Calculated properties

Formula & Space group & System & Method & Remark & Result \\
\hline
CoB & No. 141 & +0.5% biaxial strain in the (001) plane & HSE06 & - & density of states within about 0.2 eV of the Fermi energy 0.262 states/eV per atom; ΔE vs. the undeformed cell 0.707 meV atom⁻¹; average in-plane stress (tensile positive) 3.022 GPa \\
Ti$_{2}$Ta$_{2}$N$_{3}$ & No. 139 & - & PBEsol & - & density of states within about 0.2 eV of the Fermi energy 0.491 states/eV per atom \\
Ti$_{6}$CoS$_{2}$ & No. 189 & - & r²SCAN-L & - & density of states within about 0.2 eV of the Fermi energy 0.656 states/eV per atom \\
hexagonal Ge$_{2}$Sb$_{2}$Te$_{5}$ & - & +4.5% shear strain between [1-100] and [0001] & r²SCAN+rVV10 & doubtful: the k-mesh, or the interpolation on it, may be too coarse & density of states within about 0.2 eV of the Fermi energy 0.102 states/eV per atom \\
Co$_{2}$RhNi$_{2}$Al$_{5}$ & No. 38 & -0.5% biaxial strain in the (010) plane & r2SCAN & - & density of states within about 0.2 eV of the Fermi energy 0.487 states/eV per atom; ΔE vs. the undeformed cell 0.770 meV atom⁻¹; average in-plane stress (tensile positive) -2.084 GPa \\
Nb$_{2}$GeAs$_{3}$ & No. 115 & - & HSE06 & - & density of states within about 0.2 eV of the Fermi energy 0.203 states/eV per atom; Voigt–Reuss–Hill shear modulus 71.03 GPa; Hill Young's modulus E$_{H}$ 184.4 GPa; C$_{11}$ 200.7 GPa; C$_{12}$ 141.8 GPa; C$_{13}$ 96.56 GPa \\
La2FeO4 & I4/mmm & - & r2SCAN & - & density of states within about 0.2 eV of the Fermi energy 0.256 states/eV per atom; spin polarization ratio near the Fermi energy -58.59 %; largest single-site spin moment (m$_{max}$) 3.367 Bohr magnetons \\
Na$_{4}$Ga$_{3}$Ge & No. 25 & - & AM05 & - & density of states within about 0.2 eV of the Fermi energy 0.525 states/eV per atom \\